{"compound": "Na2TiTeO6", "space_group": "R3, #146", "system": "-1.6% biaxial strain in the (0001) plane", "method": "r2SCAN", "lowest zone-center optical phonon frequency (negative if imaginary) [cm⁻¹]": 164.3}
{"compound": "Sn3Pb2Si3", "space_group": "P3m1, #156", "method": "r2SCAN", "lowest zone-center optical phonon frequency (negative if imaginary) [cm⁻¹]": 31.45}